Computed values

We ran transition-state theory on CCSD(T)//PBE0-D3(BJ) on the gas-phase reaction AlCl2(NHtBu) → AlCl2(NH2) + Me2C=CH2 (remark: not checked against measurements) and found that its log10 of the high-pressure rate constant in s⁻¹ (200 °C) is -20.2, its log10 of the high-pressure rate constant in s⁻¹ (300 °C) is -14.1 and its log10 of the high-pressure rate constant in s⁻¹ (400 °C) is -9.9.